When In substituting for Zn in Zn3Ga2Se6 (R3) (1 in 9) is calculated with WC (remark: doubtful: it includes the strain energy of another functional's geometry), the substitution energy is 1.18 eV. We ran HSE on a germanium dopant on a silicon site (Ge_{Si}) in MgInSiN3 (Cc, No. 9) (sublattice concentration 1/8) (remark: doubtful: it includes the strain energy of another functional's geometry) and found that its substitution energy is 2.53 eV. We ran r2SCAN+rVV10 on a cobalt dopant on a copper site (Co_{Cu}) in Ca2YCu2 (P4/mbm, No. 127) (sublattice concentration 1/12) (remark: doubtful) and found that its substitution energy is 1.05 eV. When an arsenic dopant on a beryllium site (As_{Be}) in Be2Hf (P6/mmm, No. 191) (sublattice concentration 1/24) is calculated with MS2 (remark: doubtful: it includes the strain energy of another functional's geometry), the substitution energy is -2.31 eV. We ran PET-OMat-S (machine-learned potential) on a lead dopant on a silver site (Pb_{Ag}) in La4Pt3Ag (Pmm2, No. 25) (sublattice concentration 1/4) and found that its substitution energy is -0.16 eV. When a platinum dopant on a nickel site (Pt_{Ni}) in CaNi4Ga8 (C2/m, No. 12) (sublattice concentration 1/8) is calculated with LDA (remark: doubtful: it includes the strain energy of another functional's geometry), the substitution energy is -0.40 eV. We ran r²SCAN on a boron dopant on a tin site (B_{Sn}) in Cu2ZnSnSe4 (I-42m, No. 121) (sublattice concentration 1/4) and found that its substitution energy is 1.39 eV. We ran PET-OMat-S+D3(BJ) (machine-learned potential) on a manganese dopant on a cadmium site (Mn_{Cd}) in chalcopyrite CdGeAs2 (sublattice concentration 1/8) and found that its substitution energy is 0.38 eV.